Simulation summary

| Crystal | Symmetry | Functional | Computed band gap [eV] |
|---|---|---|---|
| TiI2F2 | I4/mmm, no. 139 | r2SCAN+D4 | 0.00 |
| RbMgVO$_{4}$ | P6$_{3}$ | HSE06 hybrid DFT | 5.48 |
| LiScTe$_{2}$ | R$\bar{3}$m | HSE06 hybrid DFT | 1.20 |
| Rh3Bi2Se2 | C2/m | r2SCAN meta-GGA | 0.00 |
| ordered Cs$_{0.5}$Li$_{1.5}$Te | C2/m | HSE06 hybrid DFT | 3.35 |
| HfNbSCl$_{7}$ | C2 | HSE06 hybrid DFT | 2.33 |
| SnSiN2 | Ima2 | r2SCAN meta-GGA | 0.86 |
| La2Cu2Tl | P4/mbm | DFT (PBE) | 0.00 |